Simulation summary

Q: What does r2SCAN with HSE06 band edges give for Cr on Al's site in InAlP2 (P-4m2) (with the pure elements as reservoirs) (remark: not checked against measurements)?
A: The defect formation energy at mid-gap is 1.74 eV and the defect charge state q (E$_{F}$ at midgap) is 0.00 e.

Task: estimate the r2SCAN with HSE06 band edges result for a Mn interstitial defect (Mn$_{\mathrm{i}}$) in tausonite (SrTiO$_{3}$) (μ$_{i}$ = μ$_{i}$(pure element) for every species) (remark: a lower state may be missing; not checked against measurements).
Answer: defect formation energy at mid-gap 0.07 eV and defect charge state q (E$_{F}$ at midgap) 3 e

Task: estimate the HSE06 result for Na substituting for Ge (Na$_{\mathrm{Ge}}$) in ordered GeSe$_{0.25}$S$_{0.75}$ (P-1) (chemically ordered alloy, 2i position bonded to 3 sulfur atoms at 2.44 Å on average, referenced to the pure elemental phases) (remark: not checked against measurements).
Answer: defect formation energy at mid-gap -1.79 eV, defect charge state q (E$_{F}$ at midgap) -1 e and E$_{f}$(q = -1, E$_{F}$ = E$_{VBM}$) -0.98 eV

Q: What does HSE06 give for Cu substituting for In (Cu$_{\mathrm{In}}$) in ordered In$_{0.25}$Al$_{0.75}$As (P-43m) (ordered alloy, elemental reference states for all atomic chemical potentials) (remark: not checked against measurements)?
A: The defect formation energy at mid-gap is 1.58 eV, the defect charge state q (E$_{F}$ at midgap) is -2 e, the E$_{f}$(q = 0, E$_{F}$ = E$_{VBM}$) is 2.29 eV, the E$_{f}$(q = -1, E$_{F}$ = E$_{VBM}$) is 2.75 eV and the E$_{f}$(q = -2, E$_{F}$ = E$_{VBM}$) is 3.73 eV.

Q: What does r2SCAN with HSE06 band edges give for Ni on Ce's site in ceria (CeO2) (Fm-3m) (with the pure elements as reservoirs) (remark: not checked against measurements)?
A: The defect formation energy at mid-gap is 10.79 eV and the defect charge state q (E$_{F}$ at midgap) is -1 e.

Task: estimate the rev-vdW-DF2 with HSE06 band edges result for Gd substituting for Be (Gd$_{\mathrm{Be}}$) in wurtzite BeO (P6$_{3}$mc) (μ$_{i}$ = μ$_{i}$(pure element) for every species) (remark: the guest's 4f shell is frozen; not checked against measurements).
Answer: defect formation energy at mid-gap 4.73 eV and defect charge state q (E$_{F}$ at midgap) 1 e

Q: What does HSE06 give for Ni at the Dy position in Dy$_2$O$_3$ (Ia$\bar{3}$, #206) (on the 8a site with 6 O neighbours at a mean 2.28 Å, with the pure elements as reservoirs) (remark: a hybrid suits this metal reservoir poorly; the guest's 4f shell is frozen; not checked against measurements)?
A: The defect formation energy at mid-gap is 6.67 eV, the defect charge state q (E$_{F}$ at midgap) is -1 e, the E$_{f}$(q = +1, E$_{F}$ = E$_{VBM}$) is 6.82 eV, the E$_{f}$(q = 0, E$_{F}$ = E$_{VBM}$) is 7.97 eV, the E$_{f}$(q = -1, E$_{F}$ = E$_{VBM}$) is 9.40 eV and the E$_{f}$(q = -2, E$_{F}$ = E$_{VBM}$) is 14.44 eV.

Task: estimate the r2SCAN with HSE06 band edges result for Bi substituting for P (Bi$_{\mathrm{P}}$) in zinc blende GaP (F-43m) (μ$_{i}$ = μ$_{i}$(pure element) for every species) (remark: not checked against measurements).
Answer: defect formation energy at mid-gap 1.95 eV and defect charge state q (E$_{F}$ at midgap) 0.00 e

Q: What does r2SCAN with HSE06 band edges give for an Ag interstitial defect (Ag$_{\mathrm{i}}$) in rhombohedral YOF (μ$_{i}$ = μ$_{i}$(pure element) for every species) (remark: a lower state may be missing; not checked against measurements)?
A: The defect formation energy at mid-gap is 4.05 eV and the defect charge state q (E$_{F}$ at midgap) is 1 e.

Q: What does r2SCAN with HSE06 band edges give for Br substituting for O (Br$_{\mathrm{O}}$) in zircon-type HfSiO$_{4}$ (μ$_{i}$ = μ$_{i}$(pure element) for every species) (remark: not converged with the cell's size; not checked against measurements)?
A: The defect formation energy at mid-gap is 7.14 eV and the defect charge state q (E$_{F}$ at midgap) is 1 e.

Q: What does rev-vdW-DF2 with HSE06 band edges give for B substituting for Al (B$_{\mathrm{Al}}$) in ordered Ga$_{0.875}$Al$_{0.125}$As (F-43m) (ordered alloy, elemental reference states for all atomic chemical potentials) (remark: not checked against measurements)?
A: The defect formation energy at mid-gap is 1.66 eV and the defect charge state q (E$_{F}$ at midgap) is 0.00 e.

Q: What does rev-vdW-DF2 with HSE06 band edges give for Gd on B's site in BN (F-43m) (with the pure elements as reservoirs) (remark: not converged with the cell's size; the guest's 4f shell is frozen; not checked against measurements)?
A: The defect formation energy at mid-gap is 10.81 eV and the defect charge state q (E$_{F}$ at midgap) is 0.00 e.